Simulation summary

DFT (r2SCAN) run on CuSc5Se8 (space group F-43m) finished: effective mass of electrons = 0.78 m_0
r2SCAN+U run on monoclinic lithium iron fluoride (LiFeF3) (space group P21/m) finished: effective mass of electrons = 0.95 m_0
DFT (r2SCAN) run on triclinic silver lead copper fluoride (Ag2PbCuF8) (space group P-1) finished: effective mass of electrons = 2.40 m_0
DFT (r2SCAN) run on monoclinic barium silver magnesium fluoride (BaAg2MgF6) (space group P21/c) finished: effective mass of electrons = 0.53 m_0
DFT (r2SCAN) run on orthorhombic calcium bismuth tantalum oxide (CaBiTaO5) (space group Pbca) finished: effective mass of electrons = 0.77 m_0
DFT (r2SCAN) run on monoclinic barium tin fluoride (BaSn2F6) (space group C2/c) finished: effective mass of electrons = 2.10 m_0
r2SCAN+rVV10 run on CeNBr (space group P4/nmm) finished: effective mass of electrons = 21.00 m_0
DFT (r2SCAN) run on tetragonal strontium calcium oxide (SrCaO2) (space group P4/mmm) finished: effective mass of electrons = 0.56 m_0
r2SCAN+rVV10 run on monoclinic C10H16MnO9S (space group P21) finished: effective mass of electrons = 5.80 m_0
DFT (r2SCAN) run on tetragonal magnesium cadmium zinc oxide (Mg14CdZnO16) (space group P4/mmm) finished: effective mass of electrons = 0.36 m_0
r2SCAN+rVV10 run on monoclinic thallium promethium samarium selenide (Tl2PmSmSe4) (space group P2/m) finished: effective mass of electrons = 0.79 m_0
DFT (r2SCAN) run on KTlTiO3 (space group C2/c) finished: effective mass of electrons = 0.87 m_0
r2SCAN+rVV10 run on rhombohedral potassium mercury cadmium bromide (K2HgCdBr6) (space group R3) finished: effective mass of electrons = 0.38 m_0
DFT (r2SCAN) run on tetragonal RaLaCuO2(BO3) (space group P4bm) finished: effective mass of electrons = 0.97 m_0
r2SCAN+rVV10 run on monoclinic potassium thallium lead selenide (KTlPbSe2) (space group C2/m) finished: effective mass of electrons = 0.44 m_0
DFT (r2SCAN) run on ZnSn(SO4)2 (space group R-3) finished: effective mass of electrons = 1.10 m_0
DFT (r2SCAN) run on Ce2CoTiS5 (space group Cmc21) finished: effective mass of electrons = 4.10 m_0
DFT (r2SCAN) run on Ba2SrZn3F12 (space group R-3m) finished: effective mass of electrons = 0.52 m_0
r2SCAN+rVV10 run on rhombohedral thallium silver calcium bromide (TlAgCa2Br6) (space group R3) finished: effective mass of electrons = 0.86 m_0
r2SCAN+rVV10 run on Ac4SeS5 (space group Immm) finished: effective mass of electrons = 0.49 m_0
DFT (r2SCAN) run on tetragonal potassium barium americium oxide (KBaAmO4) (space group I4mm) finished: effective mass of electrons = 6.50 m_0
DFT (r2SCAN) run on orthorhombic neodymium tin sulfide (Nd2SnS5) (space group Pbam) finished: effective mass of electrons = 0.22 m_0
DFT (r2SCAN) run on double perovskite barium lutetium tantalate finished: effective mass of electrons = 0.66 m_0
r2SCAN+rVV10 run on monoclinic rubidium terbium dysprosium sulfide (Rb2TbDyS4) (space group P2/m) finished: effective mass of electrons = 0.54 m_0
r2SCAN+rVV10 run on cubic rubidium potassium mercury selenide (RbKHgSe) (space group F-43m) finished: effective mass of electrons = 0.45 m_0
r2SCAN+rVV10 run on tetragonal francium uranium selenide (Fr2USe4) (space group I4/mmm) finished: effective mass of electrons = 2.70 m_0
DFT (r2SCAN) run on hexagonal strontium hexaluminate (space group P63/mmc) finished: effective mass of electrons = 0.46 m_0
r2SCAN+rVV10 run on Bi2GeS4 (space group R-3m) finished: effective mass of electrons = 0.27 m_0
r2SCAN+rVV10 run on rhombohedral perovskite cesium germanium trichloride finished: effective mass of electrons = 0.55 m_0
r2SCAN+U run on monoclinic indium molybdenum oxide (In3MoO7) (space group P21) finished: effective mass of electrons = 0.33 m_0
r2SCAN+rVV10 run on rhombohedral cesium indium chloride (Cs3In2Cl9) (space group R-3c) finished: effective mass of electrons = 0.63 m_0
r2SCAN+U+rVV10 run on monoclinic rubidium lead chromium chloride (Rb3PbCr2Cl9) (space group C2) finished: effective mass of electrons = 1.20 m_0